DFT results

At the DFT-r2SCAN level, AuBaSbSe3 in P2_1/m, No. 11 shows a density of electronic states g(E) within roughly 0.4 eV on either side of the Fermi level of 0.101 states/eV per atom.
According to DFT-r2SCAN, SrMg5Zn2 in Immm has a density of electronic states g(E) within roughly 0.4 eV on either side of the Fermi level of 0.451 states/eV per atom.
At the DFT (LDA) level, MoP4TaW2 in P3m1, No. 156 shows a density of electronic states g(E) within roughly 0.4 eV on either side of the Fermi level of 0.417 states/eV per atom.
According to DFT-r2SCAN, a neutral hafnium monovacancy (V_Hf) in Ag4HfMg5 in P4/mmm, No. 123 (40-atom cell) has a density of electronic states g(E) within roughly 0.4 eV on either side of the Fermi level of 0.409 states/eV per atom.
At the HSE12 level, strontium-site calcium (Ca_Sr) in BaPtSrZn in R3m, No. 160 (1 in 7) shows a density of electronic states g(E) within roughly 0.4 eV on either side of the Fermi level of 0.538 states/eV per atom.
At the DFT-r2SCAN level, platinum-site gold (Au_Pt) (4-fold site) in Ca2Pt3Si4Ta in C222, No. 21 (1 in 9) shows a density of electronic states g(E) within roughly 0.4 eV on either side of the Fermi level of 0.384 states/eV per atom.
According to DFT-HSE06, a neutral tin monovacancy (V_Sn) in Cu2PdSn in Pmn2_1, No. 31 (32-atom cell) has a density of electronic states g(E) within roughly 0.4 eV on either side of the Fermi level of 0.284 states/eV per atom.
At the DFT-r2SCAN level, lanthanum-site hafnium (Hf_La) in Al6La2Zn3 in P31m, No. 157 (1 in 6) shows a density of electronic states g(E) within roughly 0.4 eV on either side of the Fermi level of 0.247 states/eV per atom.
According to v2-sregTM, a neutral platinum antisite on the molybdenum site (Pt_Mo) (site 4 of 5) in Mo8Pt3W in P2/m, No. 10 (24-atom cell) has a density of electronic states g(E) within roughly 0.4 eV on either side of the Fermi level of 0.808 states/eV per atom.
At the DFT-HSE06 level, sulfur-site iodine (I_S) (site 2 of 3) in a sheet of MoS3SeV (5.56% I) shows a density of electronic states g(E) within roughly 0.4 eV on either side of the Fermi level of 0.256 states/eV per atom.
According to DFT (LDA), tin-site arsenic (As_Sn) in GaMg6Sn in P4/mmm, No. 123 (1 in 8) has a density of electronic states g(E) within roughly 0.4 eV on either side of the Fermi level of 0.343 states/eV per atom.
According to r2SCAN+D3(BJ), Nb2Se7TeW2 in P1, No. 1 has a density of electronic states g(E) within roughly 0.4 eV on either side of the Fermi level of 0.446 states/eV per atom.
At the HISS level, a neutral germanium monovacancy (V_Ge) (site 1 of 11) in Ge11SiSn4 in P3m1, No. 156 (48-atom cell) shows a density of electronic states g(E) within roughly 0.4 eV on either side of the Fermi level of 0.121 states/eV per atom.
At the MS-B86bl level, Ca2Pd9Bi in P4/mmm shows a density of electronic states g(E) within roughly 0.4 eV on either side of the Fermi level of 0.706 states/eV per atom.
According to HSEsol, a neutral barium monovacancy (V_Ba) in Ba2Cu4Sb3Sn in P-4m2, No. 115 (30-atom cell) has a density of electronic states g(E) within roughly 0.4 eV on either side of the Fermi level of 0.327 states/eV per atom.
At the optB86b-vdW level, Hf substituting for Zr in Zr2PbO2 in I4/mmm (25% Hf) shows a density of electronic states g(E) within roughly 0.4 eV on either side of the Fermi level of 0.451 states/eV per atom.
At the SG4 level, Au2BaGaGe in I-4m2, No. 119 shows a density of electronic states g(E) within roughly 0.4 eV on either side of the Fermi level of 0.479 states/eV per atom.
According to DFT-HSE06, iron-site ruthenium (Ru_Fe) (site 2 of 2) in Fe4Mn3 in R3, No. 146 (1 in 20) has a density of electronic states g(E) within roughly 0.4 eV on either side of the Fermi level of 0.436 states/eV per atom, a spin polarization ratio near the Fermi energy of -41.35 %, a net μ_spin per cell of 113.6 Bohr magnetons and a maximum site-projected spin moment of 3.928 Bohr magnetons.
According to DFT-r2SCAN, a neutral tantalum antisite on the niobium site (Ta_Nb) in N5Nb2Ta3 in P-6m2, No. 187 (40-atom cell) has a density of electronic states g(E) within roughly 0.4 eV on either side of the Fermi level of 0.074 states/eV per atom.
According to DFT-PBEsol, S substituting for P in SmRu2P2 in I4/mmm (25% S) has a density of electronic states g(E) within roughly 0.4 eV on either side of the Fermi level of 1.784 states/eV per atom, a spin polarization ratio near the Fermi energy of 77.72 %, a net μ_spin per cell of 11.67 Bohr magnetons and a maximum site-projected spin moment of 5.633 Bohr magnetons.
At the BEEF-vdW level, MnSbTi in Pnma, No. 62 (remark: doubtful) shows a density of electronic states g(E) within roughly 0.4 eV on either side of the Fermi level of 0.663 states/eV per atom, a spin polarization ratio near the Fermi energy of -40.80 % and a maximum site-projected spin moment of 2.929 Bohr magnetons.
According to DFT-PBEsol, Ca substituting for La in La2Pt4Ga3Al in P-4m2 (1 in 8) has a density of electronic states g(E) within roughly 0.4 eV on either side of the Fermi level of 0.620 states/eV per atom.
According to HSEsol, aluminum-site gold (Au_Al) in D0a AlCu3 (1 in 8) has a density of electronic states g(E) within roughly 0.4 eV on either side of the Fermi level of 0.244 states/eV per atom.
At the vdW-DF2 level, Ba2SrAu3In9 in Fmm2 shows a density of electronic states g(E) within roughly 0.4 eV on either side of the Fermi level of 0.427 states/eV per atom.